Simulation summary

compound	case	functional	remark	average linear lattice strain if the cell were allowed to relax [%]	solute lattice expansion coefficient (linear strain per solute number density) [Å3]	computed strain-only band gap change ΔEg on doping [eV]
3C-SiC:N (F-43m, 0.926% of C sites, [N] = 4.5×10²⁰ cm⁻³)	periodic array of neutral dopants, at the undoped r2SCAN lattice	DFT (r2SCAN)	not checked against measurements	-0.046	-1.03	-0.001